Calculations on orthorhombic PdSn with rMS-RPBEl yield a DOS near EF (about ±0.4 eV) of 0.258 states/eV per atom.

With LDA+U, we obtain for SmAg₂In in I4/mmm, No. 139 a DOS near EF (about ±0.4 eV) of 1.070 states/eV per atom and a largest local magnetic moment (spin contribution) of 5.267 μB.

With DFT (LDA), we obtain for ZrNbRuN₃ in P6₃22, No. 182 a DOS near EF (about ±0.4 eV) of 0.545 states/eV per atom.

With HISS, we obtain for Ta₂NbC₃ in Amm2, No. 38 a DOS near EF (about ±0.4 eV) of 0.512 states/eV per atom.

Calculations on Y₅ScSe₃S₃ in Cm, No. 8 with DFT (LDA) yield a DOS near EF (about ±0.4 eV) of 0.287 states/eV per atom.

With DFT-PBEsol, we obtain for LaCr₂Ge₂C in P4/mmm, No. 123 a DOS near EF (about ±0.4 eV) of 0.716 states/eV per atom, a spin polarization ratio near the Fermi energy of 3.02 % and a largest local magnetic moment (spin contribution) of 0.537 μB.

With DFT (r2SCAN), we obtain for MnRh₂In in R3̄m, No. 166 a DOS near EF (about ±0.4 eV) of 0.439 states/eV per atom and a largest local magnetic moment (spin contribution) of 4.147 μB.

With DFT-PBEsol, we obtain for AgCuSb in F4̄3m, No. 216 a DOS near EF (about ±0.4 eV) of 0.363 states/eV per atom.

With DFT (r2SCAN), we obtain for Ga₅Al₃N₇Sb in P3m1, No. 156 a DOS near EF (about ±0.4 eV) of 0.068 states/eV per atom.

Calculations on HfAg₅ in P4/mmm, No. 123 with DFT (r2SCAN) yield a DOS near EF (about ±0.4 eV) of 0.492 states/eV per atom and a maximum zone-centre phonon frequency ω_max of the modelled cell of 173.2 1/cm.

With hybrid DFT (HSE06), we obtain for ScNi₄Al in Cmmm, No. 65 a DOS near EF (about ±0.4 eV) of 0.391 states/eV per atom.

With HISS, we obtain for Sc₄Ag₄Al₃In in Imm2, No. 44 a DOS near EF (about ±0.4 eV) of 0.467 states/eV per atom and a formation energy referenced to the P6̄m2 phases of ScAgIn and ScAgAl of 3.261 meV atom⁻¹.